Calculations on the point defect Co_{C} in 4H-SiC (4H phase, k site of the C sublattice, net charge -1, off-center relaxation of Co to a vacancy–interstitial-type geometry) with r2SCAN meta-GGA yield a Co self-force constant along the softest principal axis of 20.4 eV/Å², a Co self-force constant in the principal direction of intermediate stiffness of 22.5 eV/Å² and an on-site IFC of Co (stiffest axis) of 24.8 eV/Å².